Calculated properties

CsNbO3 in Pbcm was studied in HSE06, where its calculated E_g equals 5.62 eV.
Na₃TbCl₆ in R3 was studied in HSE06 (remark: 4f levels left out), where its calculated E_g equals 6.80 eV.
Cs₂LuAuI₆ in Fm3̄m was studied in HSE06, where its calculated E_g equals 1.83 eV.
Sr₂LaNbO₆ in P2₁ was studied in HSE06, where its calculated E_g equals 5.15 eV.
Na₄TiO(PO₄)₂ in Aem2 was studied in HSE06, where its calculated E_g equals 4.62 eV.
normal spinel magnesium indium sulfide was studied in r2SCAN+rVV10, where its calculated E_g equals 2.17 eV.
Within GW (G0W0@r2SCAN), ε-vanadyl phosphate in Cc is found to have a calculated E_g of 3.74 eV.
BaMgAs2O7 in P21/c was studied in HSE06, where its calculated E_g equals 5.68 eV.